{"formula": "Ti2Ir2Co2MgGa", "sg": "P-4m2", "xc": "PET-OMat-S (machine-learned potential)", "bulk modulus B0 [GPa]": 180}
{"formula": "V2MoAl", "sg": "P4_2/mmc", "xc": "MACE-MPA-0 (machine-learned potential)", "bulk modulus B0 [GPa]": 158}
{"formula": "KNaLiCu3P2", "sg": "R3m", "xc": "PET-MAD-S 1.6+D3(BJ) (machine-learned potential)", "bulk modulus B0 [GPa]": 45}
{"formula": "MnAg3", "sg": "P4/mmm", "xc": "PET-OMat-S (machine-learned potential)", "bulk modulus B0 [GPa]": 87}